Simulation summary

When a neutral Bi vacancy in demicheleite-(Cl) (BiSCl) in Pnma (24-atom cell) is calculated with PBE+D3(BJ), the total spin magnetic moment of the cell is 1 Bohr magnetons and the largest atomic spin magnetic moment is 0.133 Bohr magnetons.

When a neutral Nb vacancy in NbPO$_5$ in P4/nmm (cell size N$_{atoms}$ = 28) is calculated with PBEsol, the total spin magnetic moment of the cell is 5 Bohr magnetons and the largest atomic spin magnetic moment is 1.239 Bohr magnetons.

We ran SCAN on a neutral Si vacancy (site 11 of 11) in GeSi$_{11}$ in Cm (cell size N$_{atoms}$ = 36) (remark: doubtful: the moment doesn't fit the electron count, so bands are partly filled on this k-mesh) and found that its total spin magnetic moment of the cell is 0.500 Bohr magnetons and its largest atomic spin magnetic moment is 0.141 Bohr magnetons.

We ran PBE on vanadium on the Te site in Li$_2$ZrTeO$_6$ in R3 (site fraction 1/4) and found that its total spin magnetic moment of the cell is 0.999 Bohr magnetons and its largest atomic spin magnetic moment is 0.175 Bohr magnetons.

When a neutral Li interstitial in Na$_2$Te in Fm$\bar{3}$m (cell size N$_{atoms}$ = 24) is calculated with PBE+D3 (remark: doubtful), the total spin magnetic moment of the cell is 0.185 Bohr magnetons and the largest atomic spin magnetic moment is 0.015 Bohr magnetons.

We ran LDA on P on the O site (site 1 of 6) in GaAl$_3$O$_6$ in Cm (site fraction 1/18) and found that its total spin magnetic moment of the cell is 1 Bohr magnetons and its largest atomic spin magnetic moment is 0.602 Bohr magnetons.

We ran LDA on C on the P site (next to 3 Ba and 6 Li) in LiBaP in P31m (site fraction 1/9) and found that its total spin magnetic moment of the cell is 0.970 Bohr magnetons and its largest atomic spin magnetic moment is 0.646 Bohr magnetons.

We ran PBE+D3(BJ) on As substituting for Se (next to 3 Ga) in InGa3Te2Se2 in P3m1 (1 in 8) (remark: doubtful) and found that its total spin magnetic moment of the cell is 0.181 Bohr magnetons and its largest atomic spin magnetic moment is 0.020 Bohr magnetons.

We ran PBE on F on the O site (site 6 of 6) in Mg$_2$Ga$_3$AlO$_8$ in Cm (6.25% F-doped) (remark: doubtful) and found that its total spin magnetic moment of the cell is 0.124 Bohr magnetons and its largest atomic spin magnetic moment is 0.038 Bohr magnetons.

When Fe on the Mo site (next to 6 Se) in Mo$_2$SSe$_3$ in P3m1 (site fraction 1/8) is calculated with PBE+D3(BJ) (remark: doubtful), the total spin magnetic moment of the cell is 2.001 Bohr magnetons.

When a neutral Al interstitial in Al$_4$SiO$_8$ in C2/m (cell size N$_{atoms}$ = 26) is calculated with PBE (remark: doubtful), the total spin magnetic moment of the cell is 0.500 Bohr magnetons and the largest atomic spin magnetic moment is 0.018 Bohr magnetons.

We ran r2SCAN+D3(BJ) on I on the Se site (site 1 of 3) in Ga$_4$Se$_3$S in P3m1 (site fraction 1/12) and found that its total spin magnetic moment of the cell is 0.941 Bohr magnetons and its largest atomic spin magnetic moment is 0.051 Bohr magnetons.

We ran r2SCAN0 on Sb on the S site in Zr$_2$N$_2$S in P6$_3$/mmc (site fraction 1/8) (remark: doubtful) and found that its total spin magnetic moment of the cell is 0.000 Bohr magnetons and its largest atomic spin magnetic moment is 0.000 Bohr magnetons.

We ran PBEsol on a neutral As vacancy (site 3 of 3) in Al5P2As3 in R3m (40-atom cell) (remark: doubtful: the moment doesn't fit the electron count, so bands are partly filled on this k-mesh) and found that its total spin magnetic moment of the cell is 0.778 Bohr magnetons and its largest atomic spin magnetic moment is 0.050 Bohr magnetons.

When a neutral Ge vacancy in a sheet of GeBi$_2$Se$_2$Te$_2$ (cell size N$_{atoms}$ = 28) is calculated with PBE (remark: doubtful), the total spin magnetic moment of the cell is 0.115 Bohr magnetons and the largest atomic spin magnetic moment is 0.008 Bohr magnetons.

We ran RPBE on Si substituting for B in a sheet of BSb (1 in 16) and found that its total spin magnetic moment of the cell is 1 Bohr magnetons and its largest atomic spin magnetic moment is 0.302 Bohr magnetons.